DFT results

Si(100)-(2×1), with one F on each dimer atom, etch step (*Si)2(*SiF)GeF + HF(g) → (*Si)2GeF2 + *SiHF (HF breaking the Ge-Si dimer bond; Ge in place of the reacting Si atom), 1.18 nm² cell
functional: r²SCAN+rVV10
remark: not checked against measurements
adsorption energy before reaction (negative if bound): -0.48 eV
reaction energy from the separated reactants to the product: -0.81 eV

α-cristobalite SiO2(101) with 4.9 ≡Si-OH per nm² (one OH per surface Si bearing it), etch step (*O)3Si(OH) + HF(g) → (*O)3SiF + H2O(g) (HF replacing OH, with a neighbouring group of the surface as the proton's relay), cell area 1.63 nm²
functional: r²SCAN+rVV10
remark: not checked against measurements
adsorption energy before reaction (negative if bound): -0.72 eV
energy change of reaction, separated reactants to products after desorption: -0.26 eV
reaction energy from the separated reactants to the separated products, at the best site found: -0.34 eV
reaction energy before product desorption, relative to the separated reactants: -0.53 eV
desorption energy of the gaseous reaction product: 0.27 eV